First-principles data

Fe3S8 in R-3, rhombohedral was studied in r2SCAN, where its magnetisation equals 0.14 T and its spin polarisation at Fermi level equals -100 %.
Within r2SCAN, Zr3AuC2 in P63/mmc, hexagonal is found to have a magnetisation of 0.074 T and a spin polarisation at Fermi level of -24 %.
Ba6In5 in Immm was studied in r2SCAN, where its magnetisation equals 0.026 T and its spin polarisation at Fermi level equals -82 %.
Within r2SCAN, CrAu14Al in Amm2, orthorhombic is found to have a magnetisation of 0.19 T and a spin polarisation at Fermi level of 1 %.